DFT results

compound  symmetry  case  measured  theory  remark  result
Cu(112) surface  #225  off-cut from (111), not reconstructed  Cu (Fm-3m): mean surface energy 1.72 J/m² (polycrystal)  LDA on rescaled PBEsol geometries  not checked against measurements  surface energy 2.0 J/m2
polar orthorhombic ZrO₂ (space group 29) with cation-site Mg at 3.12% and compensating O vacancies on 1.56% of the O sublattice  -  epitaxially strained to the (111) plane of the polar phase at +1% biaxial strain, in its own lowest-energy orientation, single Zr₃₁MgO₆₃ SQS  -  HSE06 on r²SCAN+rVV10 geometries  not checked against measurements  energy relative to the polar Pca21 film 0.0 meV per formula unit
gas-phase reaction Ti(SiH3)(OMe)3 → Ti(SiH3)(OMe)2 + OMe  -  -  -  a collision-limit estimate on CCSD(T)//PBE0-D3(BJ)  not checked against measurements  log10 of an upper bound on the high-pressure rate constant in s⁻¹ (200 °C) -28.9; log10 of an upper bound on the high-pressure rate constant in s⁻¹ (300 °C) -20.4; log10 of an upper bound on the high-pressure rate constant in s⁻¹ (400 °C) -14.3
the gas-phase dissociation CF2Br2 → CF2Br + Br  -  -  -  r²SCAN-D4//ωB97X-D3(BJ)  not checked against measurements  bond dissociation energy at 0 K 2.64 eV
reaction cyclo[CH2CH2CH2CH2CH]* → cyclo[CH2CH2CH2CHCH]* + H* on Si-terminated hexagonal MoSi2(10-11)  -  -  -  optB88-vdW//rev-vdW-DF2  the same calculation in rev-vdW-DF2 missed its lab check  activation barrier from the adsorbed reactant 1.42 eV
Si–Ge bond oxidation by peracetic acid in water (Si(SiH₃)₂(OH)–GeH₃ cluster model of SiGe)  -  stepwise oxidative pathway, 1 M etchant, 3 added explicit waters  -  ωB97M-V/SMD//B3LYP-D4  this method missed its lab check  Gibbs energy of the reactant complex relative to the separated reactants (25 °C) 17.9 kJ/mol; Gibbs energy of the first transition state relative to the separated reactants (Si-O forms and 2 H transfers, 25 °C) 81.9 kJ/mol; Gibbs energy of the intermediate relative to the separated reactants (adduct, 25 °C) 74.3 kJ/mol; Gibbs energy of the second transition state relative to the separated reactants (Ge-O forms, Si-Ge breaks and O-O breaks, 25 °C) 88.1 kJ/mol; Gibbs energy of the product complex relative to the separated reactants (25 °C) -432.9 kJ/mol
Co(CH₂CHCH₂)(CO)/CoSi₂(111) (Si-terminated)  -  -  -  rev-vdW-DF2  -  net Bader charge on the adsorbate -1.01 e; work function change on adsorption (one adsorbate per 1.12 nm²) -0.26 eV; highest harmonic wavenumber of the adsorbate 3134 cm-1
amorphous phase of In-Ga-Zn-O with 1:3:6 cation stoichiometry  -  O atom (neighbours Ga at 1.81 Å (which has 3 O), Ga at 1.86 Å (5 O), Zn at 2.00 Å (4 O); 3.15 Å from the defect) at an O vacancy (charge +1; the missing O was bonded to 2 Ga and 1 Zn; nearest metals Ga at 1.6 Å, Ga at 1.8 Å, Zn at 2.5 Å, Ga at 3.4 Å and Zn at 3.5 Å)  -  LAK on r²SCAN geometries  not checked against measurements; a learned potential made the glass; this form is never the stable one in HSE06  isotropic ¹⁷O hyperfine coupling -20.0 MHz; principal ¹⁷O hyperfine value (smallest in size) -7.9 MHz; principal ¹⁷O hyperfine value (middle in size) -8.4 MHz; principal ¹⁷O hyperfine value (largest in size) -43.9 MHz
amorphous Al₂O₃ with 7.2 F/nm²  -  reaction Al(CH3)* + F* + CH4(g) → Al(CH3)2* + HF(g) at a top Al atom (originally bonded to 2 O and 2 F), surface area of 1.11 nm² per cell  -  RPBE//r²SCAN+rVV10  not checked against measurements; a state may be metastable; one patch of a glass that a learned potential made; the surface is metastable, as it has a lower form  reaction energy of the ligand's uptake 2.15 eV
saddle point for the gas-phase ZnCl₂ + Si₂H₆ → Zn(SiH₃)Cl + SiH₃Cl silylation reaction  -  singlet-state reaction  -  ωB97X-D3(BJ)  -  Si-Cl distance (forming bond) 2.33 Å; Si-Cl Mayer bond order (forming bond) 0.65
the gas-phase dissociation ZrCl3(OSiH3) → ZrCl2(OSiH3) + Cl  -  -  -  CCSD(T)//ωB97X-D3(BJ)  not checked against measurements  bond dissociation energy at 0 K 4.98 eV
amorphous HfO₂ film surface with an areal OH density of 6.7/nm²  -  reaction O-H* + Hf(NMe2)4 → O-Hf(NMe2)3* + HNMe2 (Hf(NMe2)4 = tetrakis(dimethylamido)hafnium) at a full inhibitor layer of trichloro(propyl)silane (bound by Si(nPr)Cl3 + H* → SiC3H7Cl2* + HCl; 2.5 per nm²), less one molecule per cell,, 1.19 nm² supercell, gas pressure 10 Pa  -  transition-state theory on optB88-vdW//r²SCAN+rVV10  not checked against measurements; a surface atom is drawn up, over an unknown barrier; from a constrained structure, not a true saddle; one patch of a glass that a learned potential made; the top may be a constrained point on the way into the layer; with estimated vibrations  Arrhenius activation energy of the reaction from the adsorbed state (250 °C) 1.09 eV; log10 of the rate constant of the reaction from the adsorbed state in s⁻¹ (250 °C) -0.6; log10 of the reverse rate constant in s⁻¹ (250 °C) 2.6; log10 of the reaction probability per collision (250 °C) -8.4
aqueous oxidation of the Si-H bond of SiH-H on an edge of a ten-atom cage cut from silicon and capped with H, as on a (100) face (a cluster model of silicon) by H2O2  -  stepwise oxidative pathway, 1 M etchant, 3 added explicit waters  -  ωB97M-V/SMD//B3LYP-D4  this method missed its lab check  electronic energy of the reactant complex relative to the separated reactants -23.9 kJ/mol; electronic energy of the first transition state relative to the separated reactants (Si-O forms and 2 H transfers) 53.9 kJ/mol; electronic energy of the intermediate relative to the separated reactants (adduct) 49.4 kJ/mol; electronic energy of the second transition state relative to the separated reactants (H-O forms, Si-H breaks and O-O breaks) 89.6 kJ/mol; electronic energy of the product complex relative to the separated reactants -450.0 kJ/mol
amorphous ternary oxide containing indium and zinc in a mole ratio of 1 to 2  -  O atom (bonded to 1 In and 3 Zn; 3.29 Å from the defect) at interstitial H (charge -1; as a hydroxyl; nearest metals Zn at 2.5 Å, Zn at 2.5 Å, In at 2.5 Å, Zn at 2.6 Å and Zn at 2.8 Å)  -  LAK on r²SCAN geometries  such values missed their lab check; a learned potential made the glass; metals trap two of the electrons, and in HSE06 such forms are almost never as stable as charge +1  quadrupole coupling C_Q of ¹⁷O 1.65 MHz
surface dissociation step AlClI₃* + * → AlClI₂* + I* on Al/Co-terminated CoAl(110)  -  -  -  rev-vdW-DF2  the saddle is mainly another motion than the bond's breaking  Al-I distance in the transition state (breaking bond) 2.73 Å; magnitude of the transition state's imaginary frequency (rigid slab) 53 cm-1; net Bader charge on the adsorbate in the transition state -0.37 e; zero-point correction to the forward barrier -0.01 eV
O atom elimination from OsOF upon gas-phase electron capture to leave the OsF⁻ anion  -  -  -  PBE0-D3(BJ)//ωB97X-D3(BJ)  not checked against measurements  thermochemical threshold energy at 0 K 4.22 eV
am-InGaZnO₄ with a surface OH concentration of 6.9 per nm²  -  Cl atom (bonded to Si; accepting 2 H bonds from O; one of 2 alike) of intact adsorbed Si2Cl6, adsorbed at a surface density of 0.86 × 10¹⁴ per cm²  -  r²SCAN ΔSCF on r²SCAN+rVV10 geometries  its lab check passed, but had no case like this; one small patch, and a learned potential made the glass; the surface is metastable, as it has a lower form; at best metastable, as a reacted form is lower; a bond of the surface opens  core-level Cl 2p3/2 binding energy (from the vacuum level of the adsorbate-free surface, calibrated to one measured line) 203.40 eV
Y₅Ir₂  #15  structure optimized with r2SCAN, axes chosen so that a > c > b  -  r²SCAN + Boltzmann transport with a constant mean free path  this method missed its lab check; the bands' parts of the mean Hall coefficient nearly cancel, so unequal scattering could change even its sign  apparent carrier density from the size of the mean Hall coefficient at 295 K 2.55 ×10²² cm⁻³; Hall mobility at 295 K per nm of mean free path 0.789 cm²/(V s)
gas-phase reaction AlEt2Cl + HF → AlEt2F + HCl  -  -  -  CCSD(T)//PBE0-D3(BJ)  -  reaction enthalpy at 298 K -21.5 kJ/mol
the gas-phase reaction [Zr(vinyl)4]2 → 2 Zr(vinyl)4  -  -  -  ωB97M-V//PBE0-D3(BJ)  not checked against measurements  dissociation enthalpy at 298 K 70.9 kJ/mol; Gibbs energy of reaction at 298 K and 1 bar 4 kJ/mol; Gibbs energy of reaction at 500 K and 1 bar -40 kJ/mol; Gibbs energy of reaction at 700 K and 1 bar -82 kJ/mol
W  Im-3m  free-standing 1.27 nm diameter [100] nanowire, 25 atoms per repeat  -  PBEsol on rescaled r²SCAN geometries  not checked against measurements  excess energy over the bulk crystal (0 K) 1.203 eV/atom; excess energy per nominal surface area (0 K) 3.86 J/m²
gaseous Al(dmae)  -  name: (2-dimethylaminoethoxo)aluminium  -  ωB97M-V without VV10//ωB97X-D3(BJ)  -  dipole moment 4.94 D
OH-covered a-SiO₂ with 4.1 OH nm⁻²  -  reaction O-SiHCl2* + H2O → O-SiHCl(OH)* + HCl (co-reactant's ligand exchange; following O-H* + SiHCl3 → O-SiHCl2* + HCl; the grafted Si is bonded to one O of the surface), A = 1.45 nm² per surface cell  -  transition-state theory on r²SCAN+rVV10  this method missed its lab check on barriers; one patch of a glass that a learned potential made  log10 of the rate of crossing the barrier in s⁻¹ (from the gas at 1 Torr, per free site, 100 °C) 0.4; log10 of the rate of crossing the barrier in s⁻¹ (from the gas at 1 Torr, per free site, 200 °C) 0.6; log10 of the rate of crossing the barrier in s⁻¹ (from the gas at 1 Torr, per free site, 300 °C) 0.7; log10 of the rate of crossing the barrier in s⁻¹ (from the gas at 1 Torr, per free site, 400 °C) 0.7; log10 of the rate constant of crossing the barrier in s⁻¹ (from the adsorbed state, 100 °C) 3.9; log10 of the rate constant of crossing the barrier in s⁻¹ (from the adsorbed state, 200 °C) 5.4
HCHO* dissociation to HCO* + H* on F/Ir(111) with 13.6 F atoms/nm²  -  in-plane cell area 1.03 nm²  -  harmonic transition-state theory on rev-vdW-DF2  this method missed its lab check on clean surfaces' barriers  log10 of the forward rate constant in s⁻¹ (200 °C) 6.6; log10 of the forward rate constant in s⁻¹ (300 °C) 7.6; log10 of the forward rate constant in s⁻¹ (400 °C) 8.3; log10 of the backward rate constant in s⁻¹ (300 °C, per site at unit coverages) 4.5